Calculated properties

IrNi [P4/mmm] by PBEsol => average DOS within approximately ±0.4 eV of the Fermi level 1.331 states/eV per atom, directionally averaged bare plasma frequency 7.265 eV, ab-plane unscreened plasma frequency 7.505 eV, Drude plasma energy ħω_p along the c axis 6.760 eV, ⟨ρλ⟩ (orientational average) 4.863 10⁻¹⁶ Ω m², basal-plane resistivity scaling figure of merit (ρ_0λ) 4.681 10⁻¹⁶ Ω m²